Calculated properties

PET-OMat-S (machine-learned potential) gives the cerium cobalt silicide CeCo2Si2 (I4/mmm, No. 139) a ΔH_f of -0.76 eV atom⁻¹.
DFT-r2SCAN gives the yttrium scandium nitride YSc2N3 (Immm, No. 71) a ΔH_f of -2.06 eV atom⁻¹.
WC gives Ni substituting for Co in H4CoO2Cl2 (C2/m) (1 in 4) a cell spin magnetic moment of 11 μB and a maximum local spin moment of 2.495 μB.
DFT-PBE predicts that a 2D form of tin lead selenide Sn3PbSe4 (remark: doubtful) has a conduction band minimum below the vacuum level of 3.32 eV.
DFT-PBE gives the (010) surface plane of Ti-Pt-Ni-Al compound TiPtNiAl3 (Amm2, No. 38) (film 5.8 angstroms in thickness) an electronic DOS in a window of about ±0.2 eV centered on the Fermi energy of 0.606 states/eV per atom.
DFT-PBE gives Pt4GeSi3 (Pm, No. 6) an electronic DOS in a window of about ±0.4 eV centered on the Fermi energy of 0.262 states/eV per atom.
DFT-r2SCAN predicts that the indium aluminum arsenide In2AlAs3 (P3m1, No. 156) has an a of 4.215 Å and a lattice parameter c of 10.34 Å.
PET-OMat-S (machine-learned potential) predicts that the (11-20) surface of CuInSe2 (R3m) (6.1 Å film) has a surface energy per unit area of 0.30 J/m^2.